Simulation summary

r2SCAN+rVV10 predicts that Hf(MeCp)2Me(OMe) adsorbed on bare β-Mo2N(001) (molecular adsorption, coverage 0.69 nm⁻²) (remark: partly dissociated, with a bond stretched by over 18%; the surface is metastable, as it has a lower form) has a largest change in Hf-O bond length on adsorption of 0.115 Å and a largest change in C-C bond length on adsorption of 0.113 Å.

r2SCAN+rVV10 gives one Si atom on free-standing graphene with a V2 defect (remark: barely checked against measurements; bonds of the sheet break open) an energy relative to an adatom on the pristine sheet (at its deepest site) of -7.67 eV.

binary-encounter-Bethe (BEB) theory on G0W0 levels//ωB97X-D3(BJ) gives gaseous CuHF (name: fluorohydridocopper) (remark: not checked against measurements) an electron-impact ionization rate coefficient (Maxwellian electrons, kT = 2 eV) of 4.6e-17 m³/s, an electron-impact ionization rate coefficient (Maxwellian electrons, kT = 3 eV) of 5.3e-16 m³/s, an electron-impact ionization rate coefficient (Maxwellian electrons, kT = 5 eV) of 4.4e-15 m³/s and an electron-impact ionization rate coefficient (Maxwellian electrons, kT = 10 eV) of 2.7e-14 m³/s.

r2SCAN meta-GGA predicts that a free-standing 1.34 nm diameter [100] nanowire of Ru2Al3 [I4/mmm] (32 atoms per repeat, as Al19Ru13) (remark: magnetic here, unlike the bulk, perhaps spuriously; its moments gain little, and may vanish with more k-points; another spin state competes) has a largest atomic magnetic moment of 0.25 μB, a lowest atomic magnetic moment (negative if opposed to the largest) of -0.22 μB and a net sum of the atomic magnetic moments (per 32-atom cell) of 0.02 μB.

r2SCAN+rVV10 on rev-vdW-DF2 geometries gives an ordered monolayer of the alcohol C10H5F17O (R-OH → RO* + H*, R = 1H,1H,2H,2H-perfluorodecyl, H* on a surface anion) on clean rutile TiO2(110) slab (areal density 2.09 nm⁻², 2-molecule supercell) (remark: this kind of calculation missed its lab check; sensitive to the slab's thickness; such changes were mostly too negative) a change in work function on coating (the step in the vacuum level, with no band bending) of -0.72 eV.

r2SCAN meta-GGA predicts that an O vacancy holding two H (charge 0) in amorphous Ga2O3 (remark: not checked against measurements; a learned potential made the glass; with the core hole its sign may differ) has an initial-state O 1s binding-energy shift (averaged over the O within 4 Å of the defect, relative to the same atoms without it, mean over 8 sites) of 0.02 eV, an initial-state O 1s binding-energy shift (averaged over the O within 4 Å of the defect, relative to the same atoms without it, lowest of 8 sites) of -0.01 eV, an initial-state O 1s binding-energy shift (averaged over the O within 4 Å of the defect, relative to the same atoms without it, highest of 8 sites) of 0.06 eV and a scatter (1σ) of the initial-state O 1s binding-energy shift (among 8 sites, each averaged over the O within 4 Å of the defect, relative to the same atoms without it) of 0.03 eV.

PBEsol on HSE06 geometries predicts that Li on Al's site next to Mg on Al's site in wurtzite AlN [P63mc] (charge 0, spin 3/2, about Cs symmetry, nucleus: Al with 4 N at 1.86 to 1.89 Å, 1.86 Å from the atom with the most spin, mean of 2 alike) (remark: the isotropic part lacks core polarization) has an isotropic ²⁷Al hyperfine coupling a of -7.82 MHz and an axial ²⁷Al hyperfine coupling b (A∥ = a + 2b) of 0.55 MHz.

PBE0-D3(BJ)/SMD//B3LYP-D4 predicts that the aqueous cleavage of the Si-N bond of Si(OSi(OH)3)(OH)2-NHSiH3 (a cluster model of nitride with silica on it) by HF2⁻ with NH4⁺ (associative mechanism, 3 additional explicit waters, preformed etchant complex at 1 mol/L) (remark: this method missed its lab check; ωB97M-V's Si-N barriers are far below those from measured etch rates) has a Gibbs energy barrier at 25 °C (largest rise from the reactants or any minimum reached first) of 40.9 kJ/mol and a log10 of the Eyring rate per bond in s⁻¹ (25 °C, 1 mol/L of preassociated etchant) of 5.6.

DFT (PBEsol) gives the band of the free S-H stretch of hydrogen-bonded SH2 bonded to Zn (one mode per cell) at the reacting site after the step S-H* + HfCl4 → S-HfCl3* + HCl on H2S-covered zinc-blende ZnS(110) (one molecule per topmost Zn, degree of dissociation into SH and H equal to 1/3) (1.2 nm² surface cell) (remark: not checked against measurements; the product may have lower forms) an infrared intensity (per cell, field normal to the surface) of 0.1 km/mol.

BEEF-vdW on rev-vdW-DF2 geometries predicts that an ordered monolayer of the alkyne C14H26 (R-C≡CH → RCC* + ½ H2, R = dodecyl) on bare Ta(110) substrate (areal density 4.35 nm⁻², 1-molecule supercell) (remark: not checked against measurements) has a reaction energy per molecule (from the uncoated surface and the gas, negative if favourable) of -4.41 eV and a work function of the uncoated surface of 5.01 eV.

HSE06 on r2SCAN geometries gives a Zn atom (bonded to 3 O; to 4 O without the defect; 1.71 Å from the defect) at an O vacancy (charge 0; the missing O was bonded to 2 In and 1 Zn; nearest metals Zn at 1.7 Å, In at 2.1 Å, In at 2.5 Å, Zn at 2.7 Å and In at 3.0 Å) in amorphous indium zinc oxide with an atomic In:Zn ratio of 5:1 (remark: such values missed their lab check; a learned potential made the glass; it may ionize in a larger cell; the sign means little, as η is near 1) a quadrupole coupling C_Q of ⁶⁷Zn of -9.5 MHz.

r2SCAN with HSE06 band edges predicts that the O interstitial in YAl3N4 [Cm, no. 8] (ordered alloy, under the most favorable growth conditions for the defect, Δμ_O = -4.53 eV relative to the elemental phase) (remark: a lower state may be missing; the host itself is unstable; the chemical potentials are unsure; not checked against measurements) has a formation energy with Fermi level in mid gap of 3.33 eV.

transition-state theory on r2SCAN+rVV10 predicts that the reaction Si-O + HBr → Si-Br + H-O of one molecule with one Si-O bond in non-crystalline SiOCN with 11 atom % H (represented by Si40O40N18C10H14) (scission of a representative 1.62 Å bond, with 3 O and 1 N around the attacked silicon and 2 Si subtending 120° at the leaving oxygen) (remark: not checked against measurements; the glass is a bond-switching model; may be several orders of magnitude too high; the highest of 2 saddles; the attacked bond doesn't fully break; the search may have missed a lower form; no tunnelling or back reaction) has a log10 of the rate constant in s⁻¹ (once the molecule is beside the bond, 25 °C) of -37.2 and a log10 of the rate per bond in s⁻¹ (in equilibrium with the gas at 1 bar, 25 °C) of -37.5.

LAK on r2SCAN geometries predicts that a Ga atom (bonded to 4 O; 3.59 Å from the defect) at interstitial H (charge -1; as H on metal; nearest metals Ga at 1.5 Å, Ga at 2.6 Å, Ga at 2.6 Å, In at 2.9 Å and Zn at 3.2 Å) in amorphous In-Ga-Zn-O (In:Ga:Zn = 1:4:1) (remark: such values missed their lab check; a learned potential made the glass; usually not the lowest form at this charge; includes a lasting rearrangement of the glass) has a quadrupole coupling C_Q of ⁷¹Ga of 16.3 MHz.

HSE06 hybrid DFT gives a substitutional Sc impurity at the Hf site next to a substitutional F impurity at the O site in m-HfO2 (charge -1, spin 1/2, on the O site with 3 Hf at a mean 2.08 Å, about C1 symmetry, nucleus: Hf with 7 O at 2.05 to 2.24 Å, 3.39 Å from the atom with the most spin) (remark: hardly checked against measurements for such a metal; the orbital term is left out, and may be large; the isotropic part lacks core polarization) a principal ¹⁷⁷Hf hyperfine value (smallest in size) of 17.5 MHz, a principal ¹⁷⁷Hf hyperfine value (middle in size) of 20.4 MHz and a principal ¹⁷⁷Hf hyperfine value (largest in size) of 20.6 MHz.

rev-vdW-DF2 predicts that decomposition of adsorbed CHCHCCHCHCHCCO to adsorbed CHCHCCHCHCHC and adsorbed CO on the Rh(100) surface (remark: this method missed its lab check) has an activation barrier from the adsorbed reactant of 0.65 eV.

r2SCAN meta-GGA predicts that substitutional Ta on the Ir site at the Σ3 (111)[1-10] symmetric tilt grain boundary of CsCl-type IrAl (most stable site, solute coverage of 1 atom per 0.62 nm²) has a shortest Ta-Ir distance from the solute of 2.65 Å, a shortest Ta-Al distance from the solute of 2.68 Å, a Bader charge of the Ta solute of 0.98 e, a Hirshfeld magnetic moment of the Ta solute of 0.00 μB and a Voronoi volume of the Ta solute of 14.8 Å³.

harmonic transition-state theory on rev-vdW-DF2 gives the reaction SiH4(a) + I(a) → SiH3(a) + HI(a) on Si-terminated (112) tetragonal MoSi2 precovered to 5.6 I per nm² (supercell area of 1.24 nm²) (remark: this method missed its lab check on clean surfaces' barriers; the surface itself rearranges; the search may have missed a lower arrangement of the layer) a log10 of the backward rate constant in s⁻¹ (300 °C, per site at unit coverages) of 4.6.

harmonic transition-state theory on r2SCAN+rVV10//rev-vdW-DF2 predicts that the reaction MoH2Cp2* → MoH2(Cp)* + (Cp)* on Mo(110) precovered with 1.7 (Cp) per nm² (supercell area of 1.75 nm²) (remark: the same calculation in rev-vdW-DF2 missed its lab check on clean surfaces' barriers; an adsorbate's ring lies on the surface, and has nearly left its metal; may be too fast, as any rise to the separated fragments isn't counted) has a log10 of the forward rate constant in s⁻¹ (200 °C) of 9.4, a log10 of the forward rate constant in s⁻¹ (300 °C) of 10.0 and a log10 of the forward rate constant in s⁻¹ (400 °C) of 10.5.

LAK ΔSCF on r2SCAN geometries gives a Ga atom (neighbours O at 1.87, 1.89, 1.95 and 2.12 Å; H at 1.73 Å; nearest metal Zn at 2.69 Å; 1.73 Å from the defect) at an O vacancy holding one H (charge +1; as H on metal; the missing O was bonded to 2 Ga and 1 Zn; nearest metals Zn at 1.9 Å, Ga at 2.0 Å, Ga at 2.4 Å, Zn at 3.2 Å and Ga at 3.3 Å) in amorphous gallium zinc oxide with an atomic Ga:Zn ratio of 1:2 (remark: not checked against measurements; a learned potential made the glass; without the cell's charged background, about 0.2 eV higher per unit of positive charge) a core-level Ga 2p binding-energy shift (relative to its element's mean in the defect-free film) of 0.50 eV.

transition-state theory on r2SCAN+rVV10 predicts that a single Au adatom at an A step (with a square microfacet) of Ir(111) (remark: this method missed its lab check on barriers) has a rate per path of descending the step by a hop (25 °C) of 3.1e+10 s⁻¹.

r2SCAN-D4//ωB97X-D3(BJ) predicts that gas-phase SnCl3(hfac) → SnCl3 + hfac (hfac: hexafluoroacetylacetonato) (remark: not checked against measurements) has a bond dissociation energy at 0 K of 2.94 eV.

CCSD(T)//ωB97X-D3(BJ) gives the gas-phase dissociative electron attachment e⁻ + AsH(OiPr)2 → As(OiPr)2⁻ + H (remark: not checked against measurements) a thermochemical threshold energy at 0 K of 1.87 eV.

HSE06-D3(BJ)//r2SCAN+rVV10 predicts that the etch step (*Ge)SiBr3 + HBr(g) → *GeH + SiBr4(g) (HBr breaking the last Si-Ge back bond) on Ge(111), with one H on each top Ge atom (1.25 nm² cell) (remark: not checked against measurements) has an adsorption energy before reaction (negative if bound) of -0.30 eV and a reaction energy (from the separated reactants to the separated products) of 0.14 eV.

r2SCAN+rVV10 gives a Cl atom (bonded to 3 Cu of the surface) of the adsorbed product of the step WCl5 → WCl4* + Cl* on adsorbate-free Cu(111) (coverage 1.14 × 10¹⁴ cm⁻²) (remark: may be in another magnetic state; the product may have lower forms) a shortest bond length Cl-Cu (to the surface) of 2.33 Å, a longest bond length Cl-Cu (to the surface) of 2.39 Å and a height above the adsorbate-free surface's top heavy atom of 1.9 Å.

TASK predicts that O vacancy with 2 added F atoms near the amorphous Al2O3/amorphous SiO2 interface (at a depth of 1.7 Å in amorphous SiO2 from interface 1) (remark: one site in one model; one charge is only metastable; includes a wider rearrangement of the stack; involves a charge at which the stack's own anions bond to each other; its depth differs with its charge; the same calculation in HSE06 missed its lab check) has a transition level above valence band of amorphous Al2O3 (+2/+1) of -0.67 eV.

HSE06 at r2SCAN's lattice gives the N vacancy next to a substitutional F impurity at the O site in Si2N2O [Cmc21, no. 36] (charge state -1, C1 symmetry) a bond length F-Si (at the defect) of 1.671 Å.

HSE06 hybrid DFT predicts that a substitutional Ta impurity at the In site in zinc blende InP [F-43m, no. 216] (lowest-energy configuration for each charge state) has an isotropic principal value of the elastic dipole (positive if it expands the crystal) (charge +2, Fermi level at the valence band top) of 0.3 eV.

PBEsol on HSE06 geometries gives the Ga vacancy next to a substitutional Sc impurity at the Ga site in hexagonal GaN (charge 0, spin 3/2, about Cs symmetry, nucleus: Ga with 4 N at 1.92 to 1.94 Å, 3.9 Å from the atom with the most spin, mean of 2 alike) a quadrupole coupling eQVzz/h of ⁶⁹Ga of 10.6 MHz and a net spin on the atom (in its Voronoi cell) of -0.001 electrons.

r2SCAN+rVV10 predicts that a surface Zn atom (bonded to 4 O; 1.2 Å below the adsorbate-free surface's top heavy atom; one of 3 alike) beside the adsorbed product of the step O-H* + InMe2(dmp) → O-InMe(dmp)* + CH4 (dmp = 3-dimethylaminopropyl) on hydroxyl-terminated wurtzite ZnO(0001) with bridging OH at a surface density of 5.6 nm⁻² (coverage 0.92 × 10¹⁴ cm⁻²) (remark: the slab has an unscreened polarization field; the product may have lower forms) has a shortest bond length Zn-O of 1.95 Å and a longest bond length Zn-O of 2.07 Å.

r2SCAN+rVV10 gives the reaction In-O + HBr → In-Br + H-O of one molecule with one In-O bond in amorphous In2O3 (at one 2.24 Å bond picked as typical, with the attacked In bonded to 6 O, and the leaving O to 4 In at angles of 90°, 110° and 167° to the bond, in the product) (remark: a learned potential made the glass; other bonds change too; the molecule falls apart with no barrier) a distance from the attacked In to the leaving O of 3.47 Å, a distance from the attacked In to the molecule's Br of 2.62 Å, a distance from the molecule's Br to the transferred H of 2.14 Å and a distance from the leaving O to the transferred H of 0.98 Å.

HSE06 hybrid DFT gives a substitutional Y impurity at the Hf site next to a substitutional Mg impurity at the Hf site in HfZrO4 [Pc, no. 7] (alloy with ordered site occupancies, energetically preferred defect structure taken separately for each charge) (remark: not checked against measurements) a lowest principal value of the elastic dipole (positive if it expands the crystal) (charge -1, Fermi level at the valence band top) of -0.5 eV, a middle principal value of the elastic dipole (positive if it expands the crystal) (charge -1, Fermi level at the valence band top) of 14.5 eV and a highest principal value of the elastic dipole (positive if it expands the crystal) (charge -1, Fermi level at the valence band top) of 17.4 eV.